Calculated properties

1. trigonal germanium (Ge) in P-3m1, No. 164, substitutional Sb dopant (Sb_Ge), 1 in 36: DFT (PBEsol) unit cell dimension a 4.041 Å, lattice constant c 6.627 Å, average of the 4 shortest interatomic distances from the doping site 2.650 Å, atomic volume change ΔΩ/Ω0 1.537 %
2. rhombohedral Fe2Ni2AsP(11-20) surface in R-3m, No. 166, 7.4 Å film: PW91 workfunction 4.31 eV
3. tetragonal Rb2KTaO8 in I-42m, No. 121, neutral missing Rb atom (V_Rb), 24-atom cell, from the pure elements: AM05 (remark: doubtful: it includes the strain energy of another functional's geometry) ΔEf 3.70 eV
4. GeCr2SiTe6 in R3: vdW-DF largest on-site spin moment 3.394 μ_B
5. tetragonal RbGa3 in I-4m2, No. 119: HSE06@PBE (remark: doubtful: the k-points may have missed a band edge, or a crossing of bands) calculated band gap 0.54 eV
6. Al2AsSb in R3m, (11-20) surface, 6.3 Å film: DFT (PBEsol) surface formation energy 0.70 J/m^2
7. orthorhombic tungsten semicarbide: r2SCAN+SOC (remark: doubtful: it includes the strain energy of another functional's geometry) E_form -0.02 eV/atom; vs experiment: W2C (hexagonal): formation enthalpy -26.4 kJ/mol (298 K)
8. trigonal ordered Hg0.5Zn0.5Te(11-20) surface in P3m1, No. 156, 4.4 Å film: PBE+D3 E_vac − E_VBM 5.40 eV
9. trigonal Sc2Ge2Se2S3 in P3m1, No. 156: PET-OMat-S (machine-learned potential) (remark: doubtful: it includes the strain energy of another functional's geometry) E_form -1.04 eV/atom
10. rhombohedral CsLaS2 in R-3m, No. 166, neutral missing La atom (V_La), under +2% of biaxial strain in the (0001) plane (on the ordered crystal's own axes), 28-atom cell, from the pure elements: DFT (r2SCAN) (remark: doubtful: it includes the strain energy of another functional's geometry) ΔEf 10.97 eV
11. tetragonal ordered Hf0.5Zr0.5O2(110) surface in I4_1/a, No. 88, 5.4 Å film: RPBE (remark: doubtful: it includes the strain energy of another functional's geometry) surface formation energy 1.30 J/m^2
12. Li2TaSbO6 in R-3: PW91 calculated minimum direct energy gap 3.116 eV